DFT (r2SCAN) predicts that solute Si at the Σ11 (113) [1-10] symmetric tilt boundary of a bcc W bicrystal (substituted for W, areal solute concentration 1.0 atoms/nm²) has a minimum Si-W distance of 2.50 Å, a Si solute Bader net charge of -0.52 e and a solute-induced expansion normal to the boundary (relative to the clean boundary) of -0.04 Å.